DFT results

Crystal  Space group  Functional  N(E) within ~0.4 eV of EF [states/eV per atom]
tetragonal OSn  -  rev-vdW-DF2  0.041
K2O6RuTi  Fm-3m, #225  PBEsol  0.411